Computed values

GaAl7N8 (space group Cm), W on Ga's site, an ordered alloy; HSE06; nearest-neighbour distance d_NN of W (neighbour: N), charge +3 1.86 angstrom; magnitude of the W displacement from its lattice site for defect charge +3 0.04 angstrom; nearest-neighbour distance d_NN of W (neighbour: N), charge +2 1.90 angstrom; magnitude of the W displacement from its lattice site for defect charge +2 0.11 angstrom; nearest-neighbour distance d_NN of W (neighbour: N), charge +1 1.96 angstrom; magnitude of the W displacement from its lattice site for defect charge +1 0.19 angstrom